With harmonic transition-state theory on rev-vdW-DF2, we obtain for the reaction (EtCp)* + O* → cyclo[C(CH2CH2)CHCHCHCH]* + OH* on Ir(100) (remark: this method missed its lab check on barriers) a lg(kf/s⁻¹) at 200 °C, site-normalised, unit coverages of 3.7, a lg(kf/s⁻¹) at 300 °C, site-normalised, unit coverages of 5.1, a lg(kf/s⁻¹) at 400 °C, site-normalised, unit coverages of 6.1 and a log10 of the site-normalized backward rate constant in s⁻¹ at unit coverages, 300 °C of 1.8.
Calculations on the reaction SiF2CH3* → CH3* + SiF2* on Si-terminated HfSi(210) (axes b < c < a) with harmonic transition-state theory on r2SCAN+rVV10//rev-vdW-DF2 (remark: the same calculation in rev-vdW-DF2 missed its lab check on barriers) yield a log₁₀ of the forward rate constant kf (s⁻¹) at 200 °C of 1.7, a log₁₀ of the forward rate constant kf (s⁻¹) at 300 °C of 3.6, a log₁₀ of the forward rate constant kf (s⁻¹) at 400 °C of 5.0 and a log10 of the site-normalized backward rate constant in s⁻¹ at unit coverages, 300 °C of 10.9.
Calculations on HF* dissociation to F* + H* on Si-terminated tetragonal WSi₂(112) at a preadsorbed F density of 16.9 nm⁻² (supercell area of 1.24 nm²) with harmonic transition-state theory on RPBE//rev-vdW-DF2 (remark: the surface itself rearranges; the layer has a lower arrangement that the search missed; may include a further rebuilding of the surface) yield a log₁₀ of the forward rate constant kf (s⁻¹) at 200 °C of -3.2, a log₁₀ of the forward rate constant kf (s⁻¹) at 300 °C of -0.7 and a log₁₀ of the forward rate constant kf (s⁻¹) at 400 °C of 1.0.
With harmonic transition-state theory on optB88-vdW//rev-vdW-DF2, we obtain for the reaction Al(CH3)ClI* → Al(CH3)Cl* + I* on Al-terminated D023-ZrAl3(110) (remark: the same calculation in rev-vdW-DF2 missed its lab check on barriers; no saddle, as the path falls straight to the products) a log₁₀ of the forward rate constant kf (s⁻¹) at 200 °C of 12.9, a log₁₀ of the forward rate constant kf (s⁻¹) at 300 °C of 12.8, a log₁₀ of the forward rate constant kf (s⁻¹) at 400 °C of 12.7, a log10 of the site-normalized backward rate constant in s⁻¹ at unit coverages, 300 °C of 11.1 and a common logarithm of the reaction probability per molecule striking the surface from the gas at 300 °C of 0.0.
Calculations on the surface reaction CH₃CH_ads → CH₃C_ads + H_ads on RuAl(110), Al/Ru termination with harmonic transition-state theory on optB88-vdW//rev-vdW-DF2 (remark: the same calculation in rev-vdW-DF2 missed its lab check on barriers; the saddle is mainly another motion than the bond's breaking) yield a log₁₀ of the forward rate constant kf (s⁻¹) at 200 °C of 12.5, a log₁₀ of the forward rate constant kf (s⁻¹) at 300 °C of 12.7, a log₁₀ of the forward rate constant kf (s⁻¹) at 400 °C of 12.9 and a log10 of the site-normalized backward rate constant in s⁻¹ at unit coverages, 300 °C of 3.6.
Calculations on the reaction MoH2(cyclo[CCHCHCHCH])(Cp)* → MoH2(Cp)* + cyclo[CCHCHCHCH]* on Mo(321) with harmonic transition-state theory on rev-vdW-DF2 (remark: this method missed its lab check on barriers; an adsorbate's ring lies on the surface, and has nearly left its metal) yield a log₁₀ of the forward rate constant kf (s⁻¹) at 200 °C of 8.2, a log₁₀ of the forward rate constant kf (s⁻¹) at 300 °C of 9.0 and a log₁₀ of the forward rate constant kf (s⁻¹) at 400 °C of 9.6.
With harmonic transition-state theory on optB88-vdW//rev-vdW-DF2, we obtain for the reaction SiH3N(CH3)2* → SiH2N(CH3)2* + H* on Si-terminated tetragonal MoSi2(112) precovered with 8.1 Cl per nm² (1.24 nm² cell) (remark: the same calculation in rev-vdW-DF2 missed its lab check on clean surfaces' barriers; the surface itself rearranges; the layer has a lower arrangement that the search missed; the saddle has no imaginary mode on a rigid slab; may include a further rebuilding of the surface; may be too fast, as any rise to the separated fragments isn't counted) a log₁₀ of the forward rate constant kf (s⁻¹) at 200 °C of -4.1, a log₁₀ of the forward rate constant kf (s⁻¹) at 300 °C of -1.4 and a log₁₀ of the forward rate constant kf (s⁻¹) at 400 °C of 0.4.
Calculations on *CH₃N(C)CH₂C(CH₃)O → *CH₃N(C)CH₂C(CH₂)O + *H over Ni(111) with harmonic transition-state theory on r2SCAN+rVV10//rev-vdW-DF2 (remark: the same calculation in rev-vdW-DF2 missed its lab check on barriers) yield a log₁₀ of the forward rate constant kf (s⁻¹) at 200 °C of 7.8, a log₁₀ of the forward rate constant kf (s⁻¹) at 300 °C of 8.7, a log₁₀ of the forward rate constant kf (s⁻¹) at 400 °C of 9.4 and a log10 of the site-normalized backward rate constant in s⁻¹ at unit coverages, 300 °C of 3.6.
Calculations on the reaction Al(N(CH3)2)(Me-amd)* → Al(N(CH3)2)* + Me-amd* on Al/Cu-terminated θ-CuAl2(101) (Me-amd: N,N'-dimethylacetamidinate) with harmonic transition-state theory on rev-vdW-DF2 (remark: this method missed its lab check on barriers; the saddle has no imaginary mode on a rigid slab) yield a log₁₀ of the forward rate constant kf (s⁻¹) at 200 °C of 0.5, a log₁₀ of the forward rate constant kf (s⁻¹) at 300 °C of 2.3, a log₁₀ of the forward rate constant kf (s⁻¹) at 400 °C of 3.5 and a log10 of the site-normalized backward rate constant in s⁻¹ at unit coverages, 300 °C of 7.1.
Calculations on the reaction Al(Me-amd)(CH3)* → Al(Me-amd)* + CH3* on Al-terminated NiAl(100) (Me-amd: N,N'-dimethylacetamidinate) with harmonic transition-state theory on rev-vdW-DF2 (remark: this method missed its lab check on barriers; the barrier may be too low, as DFT didn't follow the whole path) yield a log₁₀ of the forward rate constant kf (s⁻¹) at 200 °C of 1.6, a log₁₀ of the forward rate constant kf (s⁻¹) at 300 °C of 3.4, a log₁₀ of the forward rate constant kf (s⁻¹) at 400 °C of 4.7 and a log10 of the site-normalized backward rate constant in s⁻¹ at unit coverages, 300 °C of 3.0.
Calculations on the dissociation of adsorbed CoH(PF₃)₄ into adsorbed CoH(PF₃)₃ and PF₃ on the Co/Si-terminated CoSi(100) surface bearing 2.6 N(CH₃)₂ per nm² (supercell area of 1.56 nm²) with harmonic transition-state theory on RPBE//rev-vdW-DF2 (remark: it may split as it lands; only an estimate, as no saddle converged; may be too fast, as any rise to the separated fragments isn't counted; the reactant is unbound in this method, so this means little) yield a log₁₀ of the forward rate constant kf (s⁻¹) at 200 °C of -17.1, a log₁₀ of the forward rate constant kf (s⁻¹) at 300 °C of -12.1 and a log₁₀ of the forward rate constant kf (s⁻¹) at 400 °C of -8.7.
With harmonic transition-state theory on r2SCAN+rVV10//rev-vdW-DF2, we obtain for the reaction Ru(C6H6)(chd)* → Ru(cyclo[CCHCHCHCHCH])(chd)* + H* on Ru(10-15) (chd: 1,3-cyclohexadiene) (remark: the same calculation in rev-vdW-DF2 missed its lab check on barriers; an adsorbate's ring lies on the surface, and has nearly left its metal) a log₁₀ of the forward rate constant kf (s⁻¹) at 200 °C of 11.6, a log₁₀ of the forward rate constant kf (s⁻¹) at 300 °C of 11.9, a log₁₀ of the forward rate constant kf (s⁻¹) at 400 °C of 12.1 and a log10 of the site-normalized backward rate constant in s⁻¹ at unit coverages, 300 °C of -7.0.